Calculated properties

Compound & System & Method & Remark & Result \\
\hline
N_O defect in amorphous InGaZnO4 with a low mass density of 5.53 g cm⁻³ & on the oxygen site formerly bound to gallium at 1.90 Å, zinc at 2.02 and 2.12 Å and indium at 2.11 Å, Fermi energy at the conduction band edge, with respect to ½N2 and ½O2 & HISS & a learned potential made the glass; not checked against measurements, and a related check on crystals missed; a single hole may be bound too weakly; one site in one model & E_f (q = 0) 5.14 eV \\
adsorbate cyclo[CH(SiH2)CHCHCHCH] on a CoSi(100) slab with Co and Si both in the terminating layer & - & optB88-vdW//rev-vdW-DF2 & the same calculation in rev-vdW-DF2 missed its lab check & formation energy referenced to gas-phase SiH4, CH4 and H2 3.65 eV \\